The band of the Si-O stretch of O bonded to Hf and Si (one mode per cell) at the reacting site after the step O-H* + HfCp2Me2 → O-Hf(C5H5)2Me* + CH4 on OH-terminated α-cristobalite SiO2(101) with 4.9 single Si-OH groups per nm² (1.6 nm² supercell) was studied in rev-vdW-DF2 (remark: such values missed their lab check in r2SCAN+rVV10; the product may have lower forms), where its harmonic wavenumber equals 1013 cm-1.
Within RPBE, the carbon–nitrogen complex (C(Ge)–N(Ge)) in germanium (at the measured lattice, charge 0, C3v symmetry, local vibrational mode: the highest of 3, 2-fold degenerate) (remark: the cell may be too small) is found to have a harmonic wavenumber (64-site cell, one k-point) of 662 cm-1.
The phosphorus–vacancy complex (P(N)–V(N)) in gallium nitride (charge +3, Cs symmetry, local vibrational mode: the 3rd highest of 3, in a phonon gap) was studied in DFT (r2SCAN) (remark: its lab check passed, but had no case like this), where its harmonic wavenumber equals 424 cm-1.
Within DFT (r2SCAN), the nitrogen–silicon complex (N(P)–Si(In)) in indium phosphide (charge +1, C3v symmetry, local vibrational mode: the 3rd highest of 6) (remark: may lie within the host's longitudinal optical band) is found to have a harmonic wavenumber of 357 cm-1, a harmonic wavenumber (64-site cell, one k-point) of 354 cm-1, a harmonic wavenumber (³⁰Si in place of ²⁸Si at the defect's Si) of 354 cm-1 and a harmonic wavenumber (¹⁵N in place of ¹⁴N at the defect's N) of 355 cm-1.
The band of the Si-H stretch of SiH bonded to three Si (one mode per cell) at the reacting site after the step Ge2H6(g) → Ge2H5* + H* (at two bonded surface atoms (bare Si and bare Si)) on otherwise H-terminated Si(110) (1.3 nm² supercell) was studied in DFT-PBEsol (remark: the product may have lower forms), where its harmonic wavenumber equals 2076 cm-1.
The band of the antisymmetric deformation of CH3 bonded to N (the higher in wavenumber of 2 such; 2 modes per cell) at the reacting site after the step SiMe3(NMe2) → SiMe3* + NMe2* on clean W(110) (1.1 nm² supercell) was studied in rev-vdW-DF2 (remark: such values missed their lab check in r2SCAN+rVV10; the product may have lower forms), where its harmonic wavenumber (intensity-weighted mean) equals 1431 cm-1.
Within DFT-PBEsol, the band of the antisymmetric N-H stretch of weakly hydrogen-bonded NH2 bonded to Si (one mode per cell) at the reacting site after the step N-H* + Hf(NEtMe)4 → N-Hf(NEtMe)3* + HNEtMe on (0001) surface of β-Si3N4 bearing 6.0 NH2 and 6.0 NH per square nanometer (1.5 nm² supercell) (remark: such values missed their lab check in r2SCAN+rVV10; the product may have lower forms) is found to have a harmonic wavenumber of 3498 cm-1.
Within r²SCAN+rVV10, the band of the O-H stretch of OH bonded to three La (one mode per cell) at the reacting site after the step O-H* + O-HfCl3* → (O)2HfCl2* + HCl (earlier: HfCl4 binds at O-H and loses Cl as HCl) on hydroxylated (0001) surface of hexagonal La2O3 with 10.0 OH groups per square nanometer (1.2 nm² supercell) (remark: such values missed their lab check in r2SCAN+rVV10; one of several forms of this termination; the product may have lower forms) is found to have a harmonic wavenumber of 3805 cm-1, an anharmonic wavenumber (Morse estimate) of 3619 cm-1 and a harmonic wavenumber with D in place of H of 2770 cm-1.
Within rev-vdW-DF2, the band of the O-H stretch of OH bonded to two Hf (one mode per cell) at the reacting site after the step O-H* + RuCp2 → O-Ru(C5H5)* + CpH on HfO2(-111) (monoclinic, hydroxylated, terminal OH 2.3/nm², bridging OH 2.3/nm²) (1.3 nm² supercell) (remark: such values missed their lab check in r2SCAN+rVV10; the product may have lower forms) is found to have a harmonic wavenumber of 3620 cm-1.
In on Sn's site next to N on O's site in α-SnO (P4/nmm) (charge 0, Cs symmetry, local vibrational mode: the highest of 2) was studied in PBEsol at r²SCAN's lattice (remark: its lab check passed, but had no case like this), where its harmonic wavenumber equals 558 cm-1.
Within r²SCAN+rVV10, the band of the Zn-O stretch of OH bonded to Mo and Zn (one mode per cell) at the reacting site after the step O-H* + MoO2Cl2 → O-MoO2Cl* + HCl on hydroxylated (0001)-oriented wurtzite ZnO surface with 5.6 × 10¹⁴ bridging OH/cm² (1.1 nm² supercell) (remark: such values missed their lab check in r2SCAN+rVV10; the slab has an unscreened polarization field; the product may have lower forms) is found to have a harmonic wavenumber of 354 cm-1 and a harmonic wavenumber with D in place of H of 343 cm-1.
Within r²SCAN+rVV10, the band of the Hf-N stretch of N bonded to two C, Hf and Ru (mixed with the skeletal bend at N bonded to two C, Hf and Ru; one mode per cell) at the reacting site after the step Hf(NMe2)4 → Hf(NMe2)3* + NMe2* on Ru(0001) with hcp-site O at one-quarter-monolayer coverage in a (2×2) arrangement (1.0 nm² supercell) (remark: such values missed their lab check in r2SCAN+rVV10; the product may have lower forms) is found to have a harmonic wavenumber of 524 cm-1 and a harmonic wavenumber with D in place of H of 465 cm-1.
The aluminum–oxygen complex (Al(Y)–O(i)) in cubic yttrium oxide (charge 0, C1 symmetry, local vibrational mode: the 2nd highest of 2, mainly a stretch of O-Al) was studied in HSE06 at r²SCAN's lattice (remark: its lab check passed, but had no case like this; may lie within the host's longitudinal optical band), where its harmonic wavenumber equals 647 cm-1.
Within rev-vdW-DF2, the band of the O-H stretch of OH bonded to two Al (the lower in wavenumber of 2 such; one mode per cell) at the reacting site before the step O-H* + Ru(EtCp)2 → O-Ru(EtCp)* + EtCpH on hydroxylated α-Al2O3(0001), with 15.3 bridging OH per nm² (1.4 nm² cell) (remark: such values missed their lab check in r2SCAN+rVV10) is found to have a harmonic wavenumber of 3672 cm-1.
Within r²SCAN+rVV10, the band of the rock of CH3 bonded to two Rh (the higher in wavenumber of 2 such; one mode per cell) at the reacting site before the step Me* + H* → CH4 (earlier: CH4 dissociates at a bond to H) on clean Rh(111) (1.0 nm² supercell) (remark: such values missed their lab check in r2SCAN+rVV10) is found to have a harmonic wavenumber of 706 cm-1 and a harmonic wavenumber with D in place of H of 520 cm-1.
Within RPBE at r²SCAN's lattice, the hafnium–phosphorus complex (Hf(Ge)–P(Ge)) in quartz-type germanium dioxide (charge +1, C1 symmetry, local vibrational mode: the highest of 9, mainly a stretch of O-P) (remark: its lab check passed, but had no case like this) is found to have a harmonic wavenumber of 1078 cm-1.